First-principles data

With PBEsol, we obtain for BiYO2Te(100) [No. 107] (3.9 Å film) (remark: doubtful: it includes the strain energy of another functional's geometry) a surface energy per unit area of 0.83 J m-2.

With PET-OMat-S (machine-learned potential), we obtain for TiNiGe2(110) [No. 31] (9.8 Å film) a surface energy per unit area of 0.68 J m-2.

With PBEsol, we obtain for the (0001) surface of corundum-type In2O3 [R-3c] (9.7 Å film) a surface energy per unit area of 1.21 J m-2.

Calculations on the (110) surface of chalcopyrite CuGaSe2 [I-42d] (5.9 Å film) with r2SCAN+D3(BJ) (remark: doubtful: it includes the strain energy of another functional's geometry) yield a surface energy per unit area of 0.56 J m-2.

With MACE-MPA-0+D3(BJ) (machine-learned potential), we obtain for the (110) surface of half-Heusler TiNiSn [F-43m] (8.3 Å film) a surface energy per unit area of 2.14 J m-2.

With PBEsol, we obtain for the (11-20) surface of PdNi [R-3m] (5.4 Å film) (remark: doubtful: it includes the strain energy of another functional's geometry) a surface energy per unit area of 2.07 J m-2.

Calculations on TaWGe2Si2(100) [No. 12] (8.2 Å film) with r²SCAN (remark: doubtful: it includes the strain energy of another functional's geometry) yield a surface energy per unit area of 1.78 J m-2.

Calculations on the (010) surface of PbSn3O8 [Cmmm] (3.5 Å film) with PET-MAD-S 1.6 (machine-learned potential) yield a surface energy per unit area of 1.50 J m-2.

With r²SCAN, we obtain for the (11-20) surface of wurtzite InN [P63mc] (7.1 Å film) (remark: doubtful: it includes the strain energy of another functional's geometry) a surface energy per unit area of 1.52 J m-2.

Calculations on Ti2SiGe(010) [No. 12] (7.3 Å film) with r²SCAN yield a surface energy per unit area of 1.69 J m-2.

Calculations on the (110) surface of rock-salt SrTe [Fm-3m] (9.4 Å film) with PW91 (remark: doubtful: it includes the strain energy of another functional's geometry) yield a surface energy per unit area of 0.56 J m-2.

Calculations on the (0001) surface plane of vanadium digermanide (VGe2) [No. 180] (6.6 Å film) with LDA (remark: doubtful: it includes the strain energy of another functional's geometry) yield a surface energy per unit area of 1.92 J m-2.